DFT results

1. BiBrF<sub>2</sub> (space group R3m): vdW-DF-cx ΔE<sub>f</sub> -1.83 eV atom⁻¹